Simulation summary

Task: estimate the vdW-DF-cx result for NiAs-type NiTe in P6$_{3}$/mmc (remark: doubtful).
Answer: DOS near E$_{F}$ (about ±0.2 eV) 0.650 states/eV per atom and Fermi-surface average of v$_{F}$ 4.496 10⁵ m/s

Task: estimate the revPBE result for NiB in Cmcm (-3.6% biaxial (100) strain at constant perpendicular cell length).
Answer: DOS near E$_{F}$ (about ±0.2 eV) 0.266 states/eV per atom and Fermi-surface average of v$_{F}$ 4.617 10⁵ m/s

Task: estimate the PBEsol result for AlB2-type NbB$_{2}$ (uniaxial strain ε = -2% along [11$\bar{2}$0]).
Answer: DOS near E$_{F}$ (about ±0.2 eV) 0.342 states/eV per atom, Fermi-surface average of v$_{F}$ 8.259 10⁵ m/s, direction-averaged ω$_{p}$ 8.704 eV, direction-averaged resistivity scaling figure of merit (ρ$_{0λ}$) 5.837 10⁻¹⁶ Ω m², elastic strain energy 6.250 meV atom⁻¹ and uniaxial tensile stress (negative in compression) -11.16 GPa